## ferroelectric orthorhombic HfO2, fluorine–vacancy defect pair (F_O–V_O), charge 0, spin 1/2, on the O site with 3 Hf at a mean 2.10 Å and the O site with 4 Hf at a mean 2.18 Å, about C1 symmetry, nucleus: Hf with 6 O at 2.03 to 2.23 Å, 3.35 Å from the atom with the most spin
HSE06 results
remark: hardly checked against measurements for such a metal; the electron may be partly the host's own; the orbital term is left out, and may be large; the isotropic part lacks core polarization
A_iso(¹⁷⁷Hf): 68.2 MHz
¹⁷⁷Hf anisotropic hyperfine parameter b (A∥ = a + 2b): 5.96 MHz